A sheet of Ta2W2MoS10 (#8) (1 monolayer) was studied in HISS, where its calculated E_g (direct) equals 0.805 eV.

A sheet of WMoS3Te (#8) (layer count 2) was studied in HSE06@PBE, where its calculated E_g (direct) equals 0.983 eV.

Within HISS, LiBeAs(11-20) surface (#186) (5.8 Å thick film) is found to have a calculated E_g (direct) of 1.796 eV.

Sr2CuO2Br (#166) was studied in PBEsol+U+D3, where its calculated E_g (direct) equals 3.224 eV.

Within r2SCAN, TlInSe(100) surface (#12) (10.8 Å thick film) is found to have a calculated E_g (direct) of 0.693 eV.

Cu2GeS2Te(100) surface (#44) (3.9 Å thick film) was studied in HLE16, where its calculated E_g (direct) equals 1.199 eV.

Pb2SnS3(010) surface (#59) (12.4 Å thick film) was studied in HISS, where its calculated E_g (direct) equals 2.138 eV.

Within HISS, ordered In0.875Ga0.125Se (#160) is found to have a calculated E_g (direct) of 1.573 eV and a hole effective mass (harmonic mean over directions) of 0.310 mₑ.